Computed values

MACE-MPA-0+D3(BJ) (machine-learned potential) gives MoSe6W [Pmma] (at 1 GPa) a volume per atom of 31.5 Å³/atom.
PBE predicts that IrCoSi4 [R-3m] has a volume per atom of 14.2 Å³/atom.